- As vacancy near the Al₂O₃/GaAs(001) interface with As termination, 9.4 Å into the GaAs from interface 1, the upper As-terminated (001) face of GaAs against Al2O3, at a site bonded to 4 Ga: TASK (remark: one site in one model; shallow levels aren't counted; the defect moves or rebonds away from this site) stable charge with the Fermi level at the VBM of GaAs 1 e, stable charge with the Fermi level at the CBM of GaAs -3 e